First-principles data

- Si5Ge3 [P-43m]: PBE isotropic aggregate V$_{S}$ 4.139 km/s, Debye temperature from elastic constants 488.2 K
- Bi1 Ge1 Sb1 Te4 [#160], neutral Te_Bi, 28-atom simulation cell: r2SCAN+rVV10 theoretical HOMO-LUMO gap 0.000 eV
- ordered Sn$_{0.75}$Ge$_{0.25}$S$_{2}$ [P2/m], isolated sheet, 2 ML: PBE0@PBE theoretical E$_{g}$ (direct) 2.743 eV
- ordered ZnS$_{0.5}$Se$_{0.5}$ [P$\bar{4}$m2], Te atom occupying a S lattice site, site fraction 1/8: PET-OMAD-S (machine-learned potential) substitution energy 1.02 eV
- CNH6F [R3m], sheet, 2 layers: PBE+D3(BJ) (remark: doubtful) valence band maximum below the vacuum level 7.78 eV
- beta-Ga$_{2}$O$_{3}$, (100) facet, 12.1-Å-thick slab: HSE06@PBE theoretical E$_{g}$ (direct) 3.658 eV [experiment: bulk Ga2O3 (β, monoclinic, C2/m): smallest direct gap = 4.76 eV]
- ordered Ba$_{0.5}$Ca$_{0.5}$ZrO$_{3}$ [Imm2], (100) facet, 8.9-Å-thick slab: PBE valence band maximum below the vacuum level 5.85 eV
- ε-FeSi, (001) facet, 6.6-Å-thick slab: PBEsol net spin moment 0.33 μB/atom
- Bi2Sb2S3Te3 [Cm], sheet, 2 layers: PBE+D3(BJ) (remark: doubtful) electron affinity 4.69 eV
- GeSb$_{2}$Se$_{2}$Te$_{2}$ [R3m], Al atom occupying a Ge lattice site, site fraction 1/4: r2SCAN+rVV10 theoretical HOMO-LUMO gap 0.000 eV
- Au$_{2}$CuSn$_{3}$ [R$\bar{3}$c]: PBE (remark: doubtful: it includes the strain energy of another functional's geometry) ΔH$_{f}$ -0.02 eV/atom
- ordered Mg$_{0.8}$Zn$_{0.2}$O [R$\bar{3}$m], Ag atom occupying a Mg lattice site (site 2 of 2), site fraction 1/16: PET-OMat-S (machine-learned potential) substitution energy 6.28 eV
- Cl$_{2}$CsI [R$\bar{3}$m], (11$\bar{2}$0) facet, 9.0-Å-thick slab: HSE06@PBE theoretical E$_{g}$ (direct) 3.322 eV
- MoSi$_{6}$W$_{2}$ [C222]: HSE06 theoretical energy band gap 0.36 eV
- MoTa [Cmmm], (100) facet, 6.5-Å-thick slab: PBE mean nearest-neighbour (NN) spacing 2.652 Å, slab thickness d between the centres of the outermost atoms 4.712 Å, shortest nearest-neighbor distance 2.635 Å
- WTi4C5 [R-3m]: PBE a 3.065 Å, c 37.72 Å
- chalcopyrite As$_{2}$SnZn, (110) facet, 8.3-Å-thick slab: PBE theoretical E$_{g}$ (direct) 0.821 eV [experiment: bulk As2SnZn (I-42d): band gap = 0.67 eV]
- Bi$_{5}$SbSeTe$_{5}$ [P3m1], neutral vacant Te site (site 1 of 5), 36-atom supercell, referenced to the pure elements: PBE+D3(BJ) defect formation enthalpy ΔH$_{f}$ 1.72 eV
- CdI2-type Br$_{2}$Fe, isolated sheet, 1L: r2SCAN E$_{vac}$ − E$_{F}$ 5.22 eV
- AlLi$_{2}$Pd [F$\bar{4}$3m], (110) facet, 8.6-Å-thick slab: PBE theoretical energy band gap 0.00 eV
- In2Ga2PAs2Sb [Pmm2]: r2SCAN (remark: doubtful: it includes the strain energy of another functional's geometry) mixing energy relative to In$_{4}$PAs$_{2}$Sb and Ga$_{4}$PAs$_{2}$Sb in the Pmm2 structure 27.18 meV per atom
- ordered PtGe$_{0.25}$Si$_{0.75}$ [Pm]: PBE a 5.710 Å, unit-cell edge length b 3.659 Å, c 6.032 Å, ρ 12.35 g/cm³, mean nearest-neighbour (NN) spacing 2.446 Å, conventional unit-cell parameter β 90.20 deg
- ordered Si$_{0.5}$Ge$_{0.5}$ [R$\bar{3}$m], (0001) facet, 6.5 Å film with H-terminated surfaces: LDA electron affinity 3.73 eV
- O$_{4}$SiZr [I$\bar{4}$m2], (100) facet, 7.4-Å-thick slab: PET-OMat-S (machine-learned potential) E$_{surf}$ 0.61 J/m^2
- Ag$_{2}$As$_{2}$Ba [I4/mmm], (100) facet, 4.5-Å-thick slab: PBE (remark: doubtful) electronic density of states near the Fermi level (within about 0.2 eV) 0.237 states/eV per atom
- Cu4CdZnSn2S8 [P-42m], Sb substituting for Sn (site 2 of 2), 1 in 4: PBEsol a 5.476 Å, c 10.82 Å, average bond length at the dopant site (4 nearest neighbors) 2.536 Å, relative change in volume per atom 0.649 %
- AgP2 [P21/c], (001) surface, 10.7 Å film: PBEsol E$_{surf}$ 1.11 J/m^2
- ordered CdSn$_{0.5}$Ge$_{0.5}$O$_{3}$ [R3], Bi atom occupying a Ge lattice site, site fraction 1/4: MS2 (remark: doubtful: it includes the strain energy of another functional's geometry) substitution energy 2.97 eV
- K$_{3}$NbO$_{9}$Ta$_{2}$ [P4/mmm], Cl atom occupying an O lattice site (site 2 of 4), site fraction 1/36: AM05 (remark: doubtful: it includes the strain energy of another functional's geometry) substitution energy 3.03 eV
- Hg2SeS [P-4m2]: AM05 atomic volume 28.1 Å³ per atom
- Ga$_{4}$Ru$_{3}$ [C2/m], (001) facet, 14.3-Å-thick slab: PBE (remark: doubtful: it includes the strain energy of another functional's geometry) E$_{surf}$ 1.35 J/m^2
- HfO$_{4}$Sn [Cmmm], (100) facet, 6.8-Å-thick slab: r2SCAN electron affinity 5.63 eV